{"formula": "body-centered cubic molybdenum", "case": "substitutional Zr", "xc": "DFT-PBEsol", "remark": "this method missed its lab check", "triply degenerate eigenvalue of the elastic dipole tensor (> 0 for dilatation of the crystal) [eV]": 7.7}
{"formula": "Si0.5Ge0.5(100)-2×1 with one H saturating the dangling bond of each dimer atom", "case": "etch step (*Ge)2Si(OH)2 + H2O(g) → (*Ge)Si(OH)3 + *GeH (H2O breaking the Si-Ge back bond; once the site has reacted with 1 H2O), at the Si atom initially bonded to two O (1.64, 1.65 Å) and two Ge (2.38, 2.39 Å), 2.38 Å bond cleaved, 1.22 nm² surface cell", "xc": "r²SCAN+rVV10", "remark": "not checked against measurements; one random arrangement of the alloy", "pre-reaction adsorption energy (negative = favorable) [eV]": -0.51, "product energy minus the sum of the isolated reactant energies [eV]": -0.77}
{"formula": "SrF2 (bulk)", "sg": "Fm-3m", "case": "etch reaction SrF2(s) + pyridine(g) → SrF2(py)(g) (py = pyridine)", "xc": "HSE06-D3(BJ)//r²SCAN+rVV10", "remark": "only r2SCAN+rVV10 has a lab check's verdict", "overall reaction energy, normalized per atom removed [eV]": 3.62}
{"formula": "gas-phase reaction IrCl(cod) → Ir(cod) + Cl", "case": "cod: 1,5-cyclooctadiene", "xc": "r²SCAN-D4//PBE0-D3(BJ)", "remark": "not checked against measurements", "bond dissociation enthalpy (BDE) at 298 K [kJ/mol]": 458.4}
{"formula": "one V atom on defect-free freestanding single-layer 1H-MoS2", "xc": "RPBE on r²SCAN+rVV10 geometries", "remark": "the same calculation in r2SCAN+rVV10 missed its lab check", "E_sheet + E_free atom − E_sheet+atom at the most stable site [eV]": 2.02, "transition-state energy for penetration relative to the free atom [eV]": 0.46}
{"formula": "beta-silicon nitride", "case": "pair made of C substituting for Si and C substituting for Si, charge -1, spin 1/2, about C1 symmetry, nucleus: N with 1 C at 1.47 Å and 2 Si at 1.76 to 1.78 Å, 1.47 Å from the atom with the most spin", "xc": "r²SCAN on HSE06 geometries", "remark": "this charge is never the stable one", "¹⁴N nuclear quadrupole coupling constant [MHz]": -3.89, "Voronoi spin population of the atom [electrons]": 0.036}
{"formula": "removal of one bromine atom from an isolated TaCl2Br molecule to leave TaCl2", "xc": "ωB97M-V//ωB97X-D3(BJ)", "remark": "not checked against measurements; a ground state's spin is unsure", "bond dissociation energy at 0 K [eV]": 4.04}
{"formula": "clean mixed-dimer InP(001)-(2×4) surface", "case": "reaction In(CH3)3(g) → In(CH3)2* + CH3* (dissociative adsorption; In(CH3)2 goes to the P atom and CH3 to the In atom) at the two atoms of one dimer (bare In and bare P), 2.77 nm² surface cell", "xc": "r²SCAN+rVV10", "product-state bond length of the newly formed In–P bond [Å]": 2.50, "product-state bond length of the newly formed C–In bond [Å]": 2.19}
{"formula": "amorphous InGaZnO4 of low density (4.75 g/cm³)", "case": "Ga atom (bonded to 4 O; 3.39 Å from the defect) at an O vacancy holding one H (charge +1; as H on metal; the missing O was bonded to 1 In and 2 Ga; nearest metals In at 2.0 Å, Ga at 2.7 Å, Ga at 2.9 Å, Zn at 3.2 Å and Zn at 3.3 Å)", "xc": "DFT-r2SCAN", "remark": "such values missed their lab check; a learned potential made the glass; includes a lasting rearrangement of the glass", "⁷¹Ga quadrupolar coupling constant C_Q [MHz]": -14.3, "EFG tensor asymmetry": 0.72}
{"formula": "unsupported 8-cation-layer (011) slab cleaved from ferroelectric o-Hf0.5Zr0.5O2 (Pca21)", "case": "4 H2O adsorbed for every 37 Å² of each face, alternately stacked Hf and Zr planes, polar direction parallel to c", "xc": "PBEsol on r²SCAN+rVV10 geometries", "remark": "not checked against measurements; some molecules are loosely bound and turn easily; sensitive to the arrangement of H", "E_vac(P+ face) − E_vac(P− face) [eV]": -1.68}
{"formula": "W", "sg": "Im-3m", "case": "interstitial H at the 1/2⟨111⟩ edge dislocation, Burgers vector 1/2⟨111⟩, line along ⟨112⟩, glide plane (110), one defect per 7.7 Å of line", "xc": "DFT-PBEsol", "remark": "the same calculation in r2SCAN missed its lab check", "segregation energy to the dislocation, sign chosen so that positive means attraction [eV]": 0.89}
{"formula": "gas-phase DEA reaction CF2Br + e⁻ → CF2 + Br⁻", "xc": "r²SCAN-D4//ωB97X-D3(BJ)", "remark": "not checked against measurements", "thermodynamic threshold (T = 0 K) [eV]": -1.50}
{"formula": "one Sb atom filling a monovacancy 2.1 Å beneath the Cu(111) surface", "xc": "BEEF-vdW on rescaled rev-vdW-DF2 geometries", "remark": "the same calculation in rev-vdW-DF2 missed its lab check on pure metals", "substitution energy E_sub with SbH3 gas minus 3/2 H2 as the Sb reservoir and solid Cu as the Cu reservoir [eV]": -0.70, "energy of the impurity at this site relative to the same kind of site 4.1 Å deep (negative means more stable here) [eV]": 0.03}
{"formula": "NbRh3", "sg": "P63/mmc", "xc": "RPBE + Boltzmann transport", "remark": "the same calculation in r2SCAN missed its lab check", "ρ_a(673 K), phonon-limited [μΩ cm]": 30.7, "phonon-limited electrical resistivity along c at 673 K [μΩ cm]": 27.9, "ρ_ph,avg at 673 K (average over directions) [μΩ cm]": 29.7}
{"formula": "wurtzite gallium nitride", "sg": "P63mc", "case": "B substituting for Ga, spin state with total moment 1 μB for defect charge +1 and 0 μB for defect charge 0", "xc": "HISS", "remark": "such values missed their lab check", "1D effective phonon energy ħΩ, charge +1, +1/0 CCD [meV]": 39, "lattice relaxation energy in charge state 0, starting from the relaxed structure of charge state +1 [eV]": 1.35, "S_HR in charge state 0, from the geometry of charge state +1": 24, "1D effective phonon energy ħΩ, charge 0, +1/0 CCD [meV]": 55, "photoluminescence linewidth at 0 K for recombination of a conduction-band electron with the defect in charge state +1 [eV]": 0.37}
{"formula": "clean 2×1 Si(001) with all top-layer sites occupied by arsenic", "case": "reaction In (adatom) + As (top layer) → In (top layer) + As (adatom) (incorporation of an adatom), 2.36 nm² surface cell", "xc": "r²SCAN+rVV10", "mean In–host bond length (In as an adatom) [Å]": 2.92, "mean indium–host bond length with indium in the outermost layer [Å]": 2.70}
{"formula": "4H-silicon carbide", "case": "Mg substituting for Si, most stable configuration of each charge state", "xc": "DD-r²SCAN", "remark": "not checked against measurements", "P_min (q = -1, E_F at VBM), lowest principal value of the elastic dipole tensor P_ij (P > 0 for expansion) [eV]": 6.8, "middle eigenvalue of the elastic dipole tensor, charge state -1, E_F at the valence band maximum (positive for lattice expansion) [eV]": 12.5, "largest principal elastic dipole component, q = -1, Fermi level referenced to and set at the VBM (positive sign for lattice dilation) [eV]": 14.8}
{"formula": "O vacancy with added Cl near the amorphous Al2O3/amorphous In3GaZn2O8 interface", "case": "a-Al2O3 side of interface 1, d = 0.4 Å", "xc": "DFT-HSE06", "remark": "one site in one model; shallow levels aren't counted", "stable charge state across the a-In3GaZn2O8 band gap [e]": 1}
{"formula": "silicon-I", "case": "pair made of substitutional B and a C interstitial defect, charge 0, spin 1/2, about C2v symmetry, nucleus: Si with 4 Si at 2.34 to 2.36 Å, 3.37 Å from the atom with the most spin, mean of 4 alike", "xc": "PBEsol on HSE06 geometries", "Voronoi spin population of the atom [electrons]": 0.027}
{"formula": "the gas-phase dissociative ionization e⁻ + CF2BrI → CFBrI + F⁺ + 2 e⁻", "xc": "CCSD(T)//ωB97X-D3(BJ)", "thermodynamic threshold (T = 0 K) [eV]": 22.08}
{"formula": "*Al(CH3)2Br → *Al(CH3)Br + *CH3 on the Al-terminated (110) facet of Al3Ta", "xc": "optB88-vdW//rev-vdW-DF2", "remark": "the same calculation in rev-vdW-DF2 missed its lab check; no saddle was found on the path; the top lies below the separated reactants or products", "activation energy along the proposed path, from the adsorbed reactant [eV]": 0.01, "peak energy of the proposed reaction pathway with respect to the gaseous reactant [eV]": -1.51}
{"formula": "2H-phase MoSe2 (P63/mmc) with 12.5% substitution of V for Mo (dopant density 2.0×10²¹ cm⁻³)", "case": "ordered uncharged dopants in a bulk layered crystal, r2SCAN+rVV10-optimized lattice of the undoped material, spin-orbit effects ignored", "xc": "r²SCAN on r²SCAN+rVV10 geometries", "remark": "not checked against measurements; the sampled k-points may miss some valleys", "Fermi energy measured down from the top of the valence band in the dopant-free host with as many holes and a uniform neutralizing background [eV]": 0.464}
{"formula": "amorphous In-Ga-Zn oxide (In:Ga:Zn = 2:1:1)", "case": "O atom (bonded to 1 In, 2 Ga and 1 Zn; 2.65 Å from the defect) at interstitial H (charge -1; as H on metal; nearest metals Zn at 1.6 Å, In at 2.1 Å, Ga at 2.7 Å, Zn at 2.8 Å and In at 3.2 Å)", "xc": "LAK on r²SCAN geometries", "remark": "such values missed their lab check; a learned potential made the glass; usually not the lowest form at this charge; the sign means little, as η is near 1", "¹⁷O quadrupole coupling constant (C_Q) [MHz]": -3.15}
{"formula": "m-ZrO2(-111) hydroxylated with 4.5 bridging OH nm⁻²", "case": "bis(ethylcyclopentadienyl)ruthenium adsorbed on a full inhibitor layer of trimethoxy(propyl)silane (bound by Si(nPr)(OMe)3 + H* → SiC5H13O2* + CH4O; 2.3 per nm²), less one molecule per cell,, 1.33 nm² supercell", "xc": "rev-vdW-DF2//r²SCAN+rVV10", "remark": "not checked against measurements", "molecular adsorption energy (negative if bound) [eV]": -1.02}
{"formula": "SiF2 adsorbate on the Co/Si-terminated CoSi(100) facet", "xc": "detailed balance with unit sticking on r²SCAN+rVV10//rev-vdW-DF2", "remark": "the same calculation in rev-vdW-DF2 missed its lab check on binding energies; the slab's lower magnetic state isn't used", "log10 k_des (s⁻¹) at 200 °C": -9.9, "log10 k_des (s⁻¹) at 300 °C": -5.3, "log10 k_des (s⁻¹) at 400 °C": -2.2}
{"formula": "wurtzite Zn0.67Mg0.33O alloyed with Sr at 8.33% of the cation sites", "case": "cell and ions relaxed to zero stress, single Zn28Mg16Sr4O48 SQS cell", "xc": "r²SCAN+rVV10", "V/N_cation [Å3]": 24.53, "c/a axial ratio": 1.574, "average internal parameter u": 0.3873}
{"formula": "regular Ga–O bond near the interface between amorphous InGa3Zn2O8 and amorphous HfO2 on top of it", "case": "2.2 Å into the amorphous InGa3Zn2O8 from interface 1, total charge 0, reaction: Ga-O + HF → Ga-F + H-O", "xc": "DFT-r2SCAN", "remark": "one path at one site in one model; the bonds that change differ from those named; an end point may not be fully relaxed; more than one step, with one saddle converged; the path dips below its start; not checked against measurements", "ΔE‡ (forward) [eV]": 0.80}
{"formula": "Sc3RhC4", "sg": "C2/m", "case": "r2SCAN-relaxed structure, c < a < b", "xc": "DFT-HSE06", "mean Fermi velocity v_F [×10⁵ m/s]": 4.54}
{"formula": "gaseous GaH3(thf)", "case": "name: trihydrido(tetrahydrofuran)gallium", "xc": "ωB97M-V//ωB97X-D3(BJ)", "remark": "the ion is at best metastable", "Ga-centred 4p character of the orbital holding the additional electron in the fragmented anion [%]": 79, "Ga-centred 4s character of the orbital holding the additional electron in the fragmented anion [%]": 10, "H-centred 1s character of the orbital holding the additional electron in the fragmented anion [%]": 8, "rms radius of the added electron's orbital after fragmentation of the anion [Å]": 2.1}
{"formula": "wurtzite cadmium selenide", "sg": "P63mc", "case": "O interstitial defect", "xc": "r²SCAN+rVV10 with HSE06 band edges", "remark": "a lower state may be missing; such peaks were too low in GaN", "PL peak position for radiative electron capture by the +1 charge state [eV]": 0.96}
{"formula": "hydroxylated monoclinic HfO2(-111), OH_t = 2.3 nm⁻² and OH_br = 2.3 nm⁻² (t = terminal, br = bridging)", "case": "etch step *Hf + *OH + HCl(g) → *Hf-Cl + H2O(g) (HCl turning OH into H2O), 1.31 nm² surface cell", "xc": "RPBE//r²SCAN+rVV10", "remark": "not checked against measurements; other bonds change too", "E_rxn, isolated reactants to isolated products [eV]": 1.40, "energy of the adsorbed products relative to the separated reactants, before desorption [eV]": -0.65}
{"formula": "the gas-phase reaction H2O + Si(O)(OSiH3)2 → Si(OH)2(OSiH3)2", "case": "second reactant: a molecular model of a silanone, which is an Si=O; surface modeled: silica", "xc": "collision theory for hard spheres 5 Å across", "remark": "not checked against measurements; no saddle was found, and the real rate may be far lower", "upper limit to log₁₀ k at 100 °C (high-pressure limit, k in cm³ molecule⁻¹ s⁻¹)": -9.3, "upper limit to log₁₀ k at 200 °C (high-pressure limit, k in cm³ molecule⁻¹ s⁻¹)": -9.2, "upper limit to log₁₀ k at 300 °C (high-pressure limit, k in cm³ molecule⁻¹ s⁻¹)": -9.2, "upper limit to log₁₀ k at 400 °C (high-pressure limit, k in cm³ molecule⁻¹ s⁻¹)": -9.1}